Simulation summary

crystal & space group & case & method & remark & result \\
\hline
ordered Ga0.4Al0.6As0.8Sb0.2 & No. 8 & neutral point defect v_As (site 1 of 4), pure-element reservoirs, 30-atom supercell & PBEsol & doubtful: it includes the strain energy of another functional's geometry & E_form 3.19 eV \\
ScIn3O6 & R3 & Pb substituting for In (site 3 of 3), 1 in 12 & PET-OMat-S (machine-learned potential) & - & substitution energy E_sub 2.18 eV \\
SnSi2Ge3 & No. 44 & - & PBEsol & doubtful: it includes the strain energy of another functional's geometry & formation energy 0.05 eV/atom \\
rhombohedral MoS2 & - & ultrathin sheet, 3-layer & PBE+D3(BJ) & - & cleaving energy 0.55 J/m2 \\
ordered ScTa0.5Nb0.5O4 & No. 71 & (001) surface plane, thickness t = 3.4 Å & r2SCAN & - & CBM depth below vacuum 4.08 eV \\
HfSi2N4 & I-42d & - & r2SCAN & doubtful: it includes the strain energy of another functional's geometry & formation energy -1.29 eV/atom \\
Cu2AlSn & No. 187 & neutral point defect v_Al, pure-element reservoirs, 32-atom supercell & PET-OMAD-S (machine-learned potential) & - & E_form 1.72 eV \\
B3 BeS & - & (110) surface plane, thickness t = 5.2 Å & HSE06@PBE & - & VBM depth below vacuum 7.21 eV \\